Q: What does r²SCAN give for tetragonal WNb₄Ti₃C₈ [I4/mmm]?
A: The ΔHf is -0.70 eV atom⁻¹.

Task: estimate the HSE result for orthorhombic IrPS [Pmn2₁].
Answer: calculated smallest direct gap 2.91 eV

Task: estimate the r2SCAN+U result for monoclinic WTaO₅ [C2/c].
Answer: net magnetic moment μ 0.00 μB/atom

Q: What does at 0 K, r2SCAN give for rhombohedral potassium niobate [R3m]?
A: The maximum rij^S is 40.33 pm/V, the maximum clamped electro-optic figure of merit n³r is 425.5 pm/V and the largest clamped electro-optic figure of merit n³r/ε with ε along the field is 14.57 pm/V.

Task: estimate the r2SCAN+D4 result for HfSeS [P3m1].
Answer: bulk modulus B0 32 GPa

Task: estimate the r²SCAN result for 2H-LiNbS2 [P63/mmc].
Answer: mass density 4.29 g/cc, signed distance to the hull of all other phases (positive above) -61 meV per atom and atomization energy per atom 4.98 eV atom⁻¹

Task: estimate the HSE06+D3 result for orthorhombic Cu₂Sr₃O₆ [Cmmm].
Answer: calculated electronic band gap 1.79 eV

Q: What does HSE06 with spin-orbit coupling give for tetragonal ordered In₀.₂₅Ga₀.₅Al₀.₂₅As [I4̄2m] (donors: 5, acceptors: 5, bias: 0.3)?
A: The calculated difference between the lowest direct and fundamental band gaps (E_dir − Eg) is 0.00 eV and the conduction-band density of states mass md* on the n-type side is 0.14 m_e.

Task: estimate the r²SCAN result for trigonal Fe₄SrO₇(101̄1) surface [P3̄1c].
Answer: γ_surf 1.06 J/m²

Q: What does G0W0 with the Bethe-Salpeter equation (from r2SCAN) give for rhombohedral Al₃CoO₆ [R3]?
A: The calculated G0W0+BSE optical gap is 1.22 eV, the lowest G₀W₀-BSE excitation energy at Q = 0 is 1.23 eV and the binding energy Eb of the lowest singlet exciton (G₀W₀ bands) is 2.86 eV.

Q: What does r2SCAN+D4 give for trigonal HfMgTe₂IBr [P3m1]?
A: The calculated smallest direct gap is 0.86 eV.

Task: estimate the r2SCAN+rVV10 result for mullite-type Al₄Bi₂O₉.
Answer: net magnetic moment μ 0.00 μB/atom